r²SCAN+rVV10 predicts that HNEtMe adsorbed on fluorinated α-Al2O3(0001), with 15.3 bridging F per nm² (coverage 0.73 per nm², intact) has a smallest interatomic distance between non-bonded adsorbate N and surface Al atoms of 3.37 Å.